rev-vdW-DF2 predicts that the band of the O-H stretch of hydrogen-bonded OH bonded to Hf (mixed with the O-H stretch of weakly hydrogen-bonded OH bonded to Si; one mode per cell) at the reacting site after the step O-HfBr3* + H2O → O-HfBr2(OH)* + HBr (earlier: HfBr4 binds at O-H and loses Br as HBr) on α-cristobalite SiO<sub>2</sub>(101) surface with 4.9 single silanol groups per nm² (simulation cell of 1.6 nm²) (remark: the product may have lower forms) has a ⟨d⟩ of the stretching bonds of 0.980 angstrom.